Computed values

| Formula | System | Theory | Remark | Core-level C 1s binding-energy shift relative to C bonded to 3 H and N in gaseous Hf(NEtMe)4, a mean over 4 such atoms [eV] |
|---|---|---|---|---|
| (101) face of alpha-cristobalite SiO2 carrying 4.9 hydroxyls per square nanometre as single silanols | C atom (in C7H17HfN2O2; bonded to 3 H and N; one of 2 alike) of the adsorbed product of the step O-Hf(NEtMe)3* + HCOOH → O-Hf(NEtMe)2(O2CH)* + HNEtMe (earlier: Hf(NEtMe)4 binds at O-H and loses NEtMe as HNEtMe), at a coverage of 0.61/nm² | PBEsol ΔSCF on r2SCAN+rVV10 geometries | not checked against measurements; the product may have lower forms | -0.02 |